Simulation summary

Compound; Symmetry; System; Method; Remark; Binding energy of interstitial B to the vacancy (positive if they attract, without zero-point energy) [eV]; Binding energy of interstitial B to the vacancy (positive if they attract, with zero-point energy from r2SCAN) [eV]
columbium carbide; Fm-3m; one B atom captured by the C monovacancy, B next to 6 Nb; r²SCAN+rVV10 on rescaled r²SCAN geometries; not checked against measurements; 3.36; 3.37
platinum dialuminide; Fm-3m; one B atom captured by the Pt monovacancy, B next to 8 Al; RPBE on rescaled r²SCAN geometries; "not checked against measurements; the lowest interstitial has a host atom off its site, which may take a high barrier to reach; in the undisturbed crystal it would dissolve less, bind to vacancies much more strongly and perhaps move faster"; 2.40; 2.40
pentatitanium trisilicide; P6_3/mcm; one B atom captured by the Si monovacancy, B next to 9 Ti; PBEsol on rescaled r²SCAN geometries; not checked against measurements; 1.71; 1.74
vanadium(IV) carbide; Fm-3m; one B atom captured by the V monovacancy, B next to 4 C, host C displaced off the lattice sites; RPBE on rescaled r²SCAN geometries; "not checked against measurements; run without spin, though r2SCAN would give the crystal moments; the lone vacancy reconstructs, with host C displaced off the lattice sites"; 2.11; 2.13